DFT results

amorphous SiO2 with 4.1 Si-CH3 per nm², band of the symmetric C-H stretch of CH3 bonded to Si (6 modes per cell), 1.5 nm² cell; r2SCAN+rVV10 (remark: not checked against measurements; one small patch, and a learned potential made the glass); I_IR per cell (E ⊥ surface) 7.3 km/mol
clean Si(111)-2×2 with adatoms, band of the antisymmetric deformation of SiH3 bonded to Si (2 modes per cell) at the reacting site after the step SiH4(g) → SiH3* + H* (at an adatom and the nearest rest atom (bare Si and bare Si)), 1.5 nm² cell; PBEsol (remark: not checked against measurements; the product may have lower forms); I_IR per cell (E ⊥ surface) 0.0 km/mol